DFT results

With optB88-vdW, we obtain for InGaSTe [#160] (remark: doubtful: it includes the strain energy of another functional's geometry) a formation energy of -0.5 eV/atom.
Calculations on a neutral V_Ag center (10-fold site) in Ag₅Ge₂O₆ [#162] (39-atom cell, from the pure elements) with r2SCAN yield a formation energy of -0.4 eV.